We ran r2SCAN+rVV10 on R-3m Pt2Te3(0001) on Pnma YCuS2(001) (remark: this method failed a lab check: work of separation) and found that its work of separation per unit area is 0.36 J/m^2.